{"compound": "In4NbRh6Ti", "space_group": "I4/mmm", "method": "r2SCAN+rVV10", "remark": "doubtful: it includes the strain energy of another functional's geometry", "formation energy referenced to the P4/mmm phases of TiRh3In2 and NbRh3In2 [meV/atom]": 18.29}